Simulation summary

[HSE06+BSE] Hf3ZrO8 in P-4m2, -0.75% biaxial strain in the (100) plane: RI at 589 nm (incl. excitons) = 2.287
[optB88-vdW] 2H-zinc monosulfide, ε = -2.4% along [11-20], all other strain components zero: elastic strain energy = 4.365 meV per atom, uniaxial tensile stress (negative in compression) = -2.929 GPa
[HSE06] Sn2PbSi in P3m1: lowest zone-center optical phonon frequency (negative if imaginary) = 24.92 cm⁻¹
[HSE06] InScZr in P6_3/mmc, no. 194 (remark: without LO-TO splitting): highest phonon wavenumber at q = 0 (without LO–TO splitting) = 238 cm⁻¹
[BEEF-vdW] SrHgSi in P63/mmc: lowest zone-center optical phonon frequency (negative if imaginary) = 40.85 cm⁻¹
[r²SCAN] ordered AlTeBr0.5I0.5 in Cm, no. 8: theoretical minimum vertical band gap = 2.268 eV
[r²SCAN] Sn2GePb5 in Pm, +4.5% biaxial strain in the (001) plane: lowest zone-center optical phonon frequency (negative if imaginary) = 18.72 cm⁻¹
[HSE06] CsScSe2 in P-3m1, no. 164: theoretical minimum vertical band gap = 2.495 eV